{"compound": "TaW5Mo4", "space_group": "P4/mmm", "method": "rSCAN", "remark": "doubtful: it includes the strain energy of another functional's geometry", "formation enthalpy [eV per atom]": 0.0}